Computed values

Crystal	Symmetry	Case	Method	Remark	Result
VMo2TaS8	Pmm2, no. 25	In dopant on a Mo site (site 2 of 2), 1 in every 4 substituted	OFR2	-	electronic density of states near the Fermi level (within about 0.4 eV) 0.510 states/eV per atom
RbAgHgSe2	C2/m, no. 12	Cd dopant on an Ag site, 1 in every 6 substituted	SevenNet-0 (machine-learned potential)	doubtful: it relaxed to a cell whose proportions differ from the given one's by over 8%	energy of substitution -0.7 eV
MgCd3Zn2S6	-	(10-10) film, about 12 Å thick ({11-20} on the underlying hexagonal axes)	HSEsol	-	theoretical energy gap 3.1 eV
La5RuTe4	-	(001) film, about 10 Å thick (on the ordered crystal's own axes), with Ti for the outermost Ru	GGA-PBEsol	-	electronic density of states near the Fermi level (within about 0.2 eV) 0.869 states/eV per atom; near-EF spin polarization 23.98 %; max. atomic spin moment ms 1.896 μB
Li4CaSb2	R-3m, no. 166	-	r²SCAN	-	atomic volume 22 Å³/atom
LaYGa2	P4/mmm	(110) surface, 10.2 Å film	r²SCAN	-	average distance from each atom to its closest neighbor 3.101 angstrom; film thickness measured between the outermost atomic centers 8.060 angstrom; minimum distance between any two atoms 3.030 angstrom
CsGdMnSe3	Cmcm, no. 63	-	r²SCAN	not the ground state	max. atomic spin moment ms 7.068 μB
YCd2SbO6	R3, no. 146	neutral Sb vacancy defect, 40-atom cell, μi = μi(pure element)	r²SCAN+D3(BJ)-ATM	doubtful: it includes the strain energy of another functional's geometry	E_form 14.2 eV
AgAl3	P4/nmm	(100) surface, 8.6 Å film	r²SCAN	-	electronic density of states near the Fermi level (within about 0.2 eV) 0.362 states/eV per atom
Na4CdAs2	R-3m, no. 166	-	HSE	-	theoretical energy gap 1.0 eV
LaAg3Zn2	P6/mmm, no. 191	neutral Ag on the Zn site, 36-atom host supercell	HISS	-	electronic density of states near the Fermi level (within about 0.4 eV) 0.468 states/eV per atom
rhombohedral antimony	-	-	r²SCAN	doubtful	electronic density of states near the Fermi level (within about 0.4 eV) 0.135 states/eV per atom
Ge7SSe2Te4	Cm	neutral Se vacancy (6-fold site), 42-atom cell, from the pure elements	PET-MAD-S 1.6 (machine-learned potential)	-	E_form 2.3 eV
InGa3Al2N6	P31m	neutral In-on-Al antisite, 36-atom cell	HSE	-	theoretical largest gap near EF 3.178 eV; theoretical occupied-unoccupied gap 3.178 eV
Cs2MoBr6	Fm-3m, no. 225	neutral Cs vacancy defect, 36-atom cell, μi = μi(pure element)	r²SCAN	-	E_form 4.5 eV
strontium selenite(1 0 0)	Pnma, no. 62	slab thickness = 18.7 Å	GGA-PBEsol	-	surface formation energy 0.3 J/m²
Mn3Fe6Co2Ni4	P-1, no. 2	-	PET-OMat-S (machine-learned potential)	-	shear sound speed (polycrystalline) 3.231 km/s; Debye temperature from elastic wave velocities 476.4 K
AgCuGa2Se4	I-4, no. 82	-	SevenNet-0 (machine-learned potential)	-	bulk modulus 52 GPa
Y8CTe3S3	R-3m, no. 166	neutral Te vacancy defect, 30-atom cell, μi = μi(pure element)	DFT-LDA	doubtful: it includes the strain energy of another functional's geometry	E_form 4.1 eV
Ti3Si5C8	P3m1	-	MACE-MPA-0 (machine-learned potential)	-	bulk modulus 178 GPa
Sn5Si4Ge	Cm	-	HSEsol	doubtful: it includes the strain energy of another functional's geometry	ΔE_mix vs. Cm SnGe and Cm SnSi 6.533 meV atom⁻¹
Mg2Pt5P2	P4/mmm, no. 123	-	GGA-PBEsol	-	atomic volume 15 Å³/atom
ordered CdS0.2Te0.8(11-20)	R3m, no. 160	slab thickness = 9.0 Å	r²SCAN	-	average distance from each atom to its closest neighbor 2.705 angstrom; film thickness measured between the outermost atomic centers 7.544 angstrom; minimum distance between any two atoms 2.484 angstrom
Fe3Pt2Ni	C2/m, no. 12	-	GGA-PBEsol	-	electronic density of states near the Fermi level (within about 0.2 eV) 0.683 states/eV per atom; near-EF spin polarization -47.92 %; Voigt–Reuss–Hill shear modulus 92.39 GPa; Young's modulus E in the Hill approximation 243.8 GPa; max. atomic spin moment ms 2.831 μB; ν (Hill average) 0.319
Sc4C2SbP	Amm2, no. 38	-	GGA-PBEsol	-	a-axis length 13.36 angstrom; b-axis length 3.374 angstrom; unit cell dimension c 5.830 angstrom; mass per unit volume 4.506 g/cc; average distance from each atom to its closest neighbor 2.431 angstrom; average bond length from P to its 6 closest atoms 2.676 angstrom
MnIrCoAl(1 1 0)	F-43m, no. 216	slab thickness = 4.1 Å	HSE	doubtful	near-EF spin polarization 14.06 %
Mo2CoB2	Immm	(100) surface, 7.9 Å film	HSE	doubtful: the cells may differ in a second way, such as a distortion that only some of them made, so their differences needn't come from the stated change	E_vac − EF 4.5 eV
TaSn3S6Se2	Pm	sheet, 1 layer	r²SCAN	-	electronic density of states near the Fermi level (within about 0.2 eV) 0.144 states/eV per atom
Pb2PdCl6	P21/c	(001) surface, 4.0 Å film	HISS+SOC	-	theoretical energy gap 3.8 eV
NiCu5Al6	Cmmm	-	r²SCAN	-	a-axis length 4.124 angstrom; b-axis length 12.38 angstrom; unit cell dimension c 5.953 angstrom
ordered GaP0.75Sb0.25(1 0 0)	I-42m, no. 121	slab thickness = 8.4 Å	GGA-PBEsol	-	average distance from each atom to its closest neighbor 2.380 angstrom; film thickness measured between the outermost atomic centers 6.591 angstrom; minimum distance between any two atoms 2.320 angstrom
ordered BaGeAs0.5P1.5	C2, no. 5	-	r²SCAN+D3(BJ)	doubtful: it includes the strain energy of another functional's geometry	formation energy -0.7 eV/atom